ordered Al0.2In0.8P0.6Sb0.4 in #44 | r2SCAN+rVV10 (remark: doubtful: it includes the strain energy of another functional's geometry) | ΔH_mix relative to In5P3Sb2 (Imm2) and Al5P3Sb2 (Imm2) -4.418 meV/atom